According to rev-vdW-DF2, a parallel bilayer of MoSe2 on WSe2 sliding from AbA BcB to AbA CaC stacking (stacking order: bottom → top, anions: uppercase, in-plane lattices: strained to match) (remark: not checked against measurements) has a lattice constant of 3.296 Å, a change in the electrostatic potential step (vacuum above minus below) of 107.2 mV and a switchable 2D polarization (half the magnitude of the change in the vertical dipole per area) of 0.474 pC/m. At the PBEsol level, a 3-atom Sb cluster adsorbed on Si(111) whose top Si atoms each carry one CH3 (unreacted on the surface) (remark: the same calculation in r2SCAN+rVV10 missed its lab check; may include a change of the surface itself) shows an energy of the heaped or upright form less the flat-lying form of 0.03 eV. At the rev-vdW-DF2 level, SiMe3Cl adsorbed on Ir(111), with a quarter layer of O in fcc hollows (2×2) (undissociated, 0.98 molecules/nm²) (remark: at best metastable, as a reacted form is lower in r2SCAN+rVV10) shows a shortest bond from adsorbate Cl to surface Ir of 2.56 Å. According to optB88-vdW//rev-vdW-DF2, the reaction Si(CH3)3(N(CH3)2)* → Si(CH3)2(N(CH3)2)* + CH3* on W(110) (remark: not checked against measurements) has a reaction energy (each species adsorbed separately) of -1.33 eV. At the r2SCAN level, interstitial F in a-InGaZnO4 at a reduced density of 5.24 g/cm³ (site occupied as fluoride at defect charge -1, F bound 1.96 Å from Zn and 2.17 Å from In, electron chemical potential at the CBM, ½F2 reference state) (remark: a learned potential made the glass; not checked against measurements; one site in one model) shows a formation energy (charge -1) of -3.33 eV. According to PBE0-D3(BJ) on r²SCAN+rVV10 geometries, one CO2 molecule in amorphous phase of SiO2 (at one supercell's bottleneck, ringed by 9 Si and 9 O atoms and centred 2.19 Å from the nearest atom of the empty host, with a closest C–O contact of 2.53 Å) (remark: not checked against measurements; a learned potential made the glass) has a barrier to permeation (highest point of the easiest path through the glass, relative to the free gas) of 0.79 eV and a barrier to diffusion (highest point of the easiest path through the glass, relative to the lowest site) of 1.31 eV. According to transition-state theory on HSE06-D3(BJ)//r²SCAN+rVV10, the reaction O-H* + HfCp2Cl2 → O-Hf(C5H5)2Cl* + HCl (HfCp2Cl2 = dichlorobis(cyclopentadienyl)hafnium) at a full inhibitor layer of bis(dimethylamino)dimethylsilane (bound by SiMe2(NMe2)2 + H* → SiC4H12N* + C2H7N; 1.7 per nm²), less one molecule per cell, on amorphous HfO2 surface bearing 6.7 OH groups per nm² (1.19 nm² surface unit cell, gas-phase pressure of 10 Pa) (remark: not checked against measurements; from a constrained structure, not a true saddle; one patch of a glass that a learned potential made; with estimated vibrations) has a log10 of the net rate per site in s⁻¹, ignoring competing reactions (150 °C) of -4.0, a log10 of the net rate per site in s⁻¹, ignoring competing reactions (250 °C) of -0.7 and a log10 of the net rate per site in s⁻¹, ignoring competing reactions (350 °C) of 0.1. At the RPBE//rev-vdW-DF2 level, SiH2I on Si-terminated C54-TiSi2(111) (remark: the same calculation in rev-vdW-DF2 missed its lab check) shows a formation energy (against SiH4(g), HI(g) and H2(g)) of -0.79 eV.